When unstrained CaSiO3 (pseudowollastonite, C2/c) is measured, the refractive index is 1.611 (at 589 nm). When two-layer pseudowollastonite (CaSiO3) (space group C2/c) (+2.4% uniaxial strain along [001], other dimensions held) is calculated with r²SCAN+D3(BJ)-ATM, the mean electronic relative permittivity is 2.701 and the long-wavelength refractive index (mean over directions) is 1.644.
We ran r²SCAN+D4 on BaSrBiBr (space group R-3m) and found that its mean electronic relative permittivity is 5.495, its long-wavelength refractive index (mean over directions) is 2.344 and its birefringence (extraordinary less ordinary index) is -0.144.
We ran DFT (LDA) on Cl6CsMg2Rb (space group Fm-3m) and found that its mean electronic relative permittivity is 3.122, its long-wavelength refractive index (mean over directions) is 1.767 and its birefringence (extraordinary less ordinary index) is 0.000.
When GeN4Si3 (space group Pm) is calculated with DFT-PBEsol, the mean electronic relative permittivity is 5.586 and the long-wavelength refractive index (mean over directions) is 2.363.
When Ba3GeS3O2 (space group Cmm2) is calculated with DFT-r2SCAN, the mean electronic relative permittivity is 4.137 and the long-wavelength refractive index (mean over directions) is 2.034.
We ran DFT-PBEsol on O3Pb2 (space group P2_1/c) (under an applied pressure of 12 GPa) (remark: doubtful) and found that its mean electronic relative permittivity is 7.947 and its long-wavelength refractive index (mean over directions) is 2.819.
When As4Cs3H4Rb (space group P1) is calculated with DFT-PBEsol (remark: doubtful: it relaxed to a cell whose proportions differ from the given one's by over 8%), the mean electronic relative permittivity is 5.328 and the long-wavelength refractive index (mean over directions) is 2.308.
We ran DFT-PBEsol on MgCd2SeTe2 (space group Imm2) (remark: doubtful) and found that its mean electronic relative permittivity is 7.368 and its long-wavelength refractive index (mean over directions) is 2.714.
When CaSc2SnO6 (space group R3) is calculated with HLE16, the mean electronic relative permittivity is 4.019, the long-wavelength refractive index (mean over directions) is 2.005 and the birefringence (extraordinary less ordinary index) is -0.070.
We ran DFT-PBEsol on F2H4K2MgZn (space group I4/mmm) (remark: doubtful) and found that its mean electronic relative permittivity is 3.410 and its long-wavelength refractive index (mean over directions) is 1.847.
We ran DFT-PBEsol on CoCs2FS2 (space group P-3m1) (under uniaxial strain of +0.75% in the [0001] direction) (remark: doubtful) and found that its mean electronic relative permittivity is 9.425 and its long-wavelength refractive index (mean over directions) is 3.070.
We ran DFT-PBEsol on CsIrTe2 (space group R-3m) (+2.25% [0001] uniaxial strain, lateral dimensions fixed) (remark: doubtful) and found that its mean electronic relative permittivity is 13.31 and its long-wavelength refractive index (mean over directions) is 3.648.